Calculated properties

When LuScTa2O8 [P2] is calculated with r2SCAN, the volume is 12 Å³/atom. We ran LDA on Mo4Cr3WMn4Al4 [P-43m] and found that its volume is 13 Å³/atom. We ran MACE-MPA-0 (machine-learned potential) on CoAg₂Cu₃ [No. 164] and found that its volume is 14 Å³/atom. We ran PET-OMat-S (machine-learned potential) on MoCS [No. 36] and found that its volume is 12 Å³/atom. We ran PET-OMAD-S (machine-learned potential) on Sr₄CdInSnSi [No. 8] and found that its volume is 32 Å³/atom. We ran PBEsol on Li₄Bi₄SeS₃ [No. 8] and found that its volume is 25 Å³/atom. When MnFe₈ [No. 139] is calculated with MACE-MPA-0 (machine-learned potential), the volume is 12 Å³/atom. When Sc₄CTeS [No. 74] is calculated with PBEsol, the volume is 22 Å³/atom. When Ca2CdSbBr3 [P4/mmm] is calculated with PBEsol, the volume is 31 Å³/atom. When PtCu [No. 26] is calculated with r2SCAN, the volume is 14 Å³/atom. We ran PBEsol on Pt2In3 [P-3m1] and found that its volume is 20 Å³/atom. We ran HISS on PdAuAgIn₂ [No. 156] and found that its volume is 20 Å³/atom. When titanium dibromide [No. 12] is calculated with HSE06+D3, the volume is 24 Å³/atom. We ran PBEsol on CaBi [No. 194] and found that its volume is 34 Å³/atom. We ran PBEsol on NiFe2Se4 [C2/m] and found that its volume is 16 Å³/atom. We ran PBEsol on Co₄Pt₃Mn₂ [No. 12] and found that its volume is 13 Å³/atom.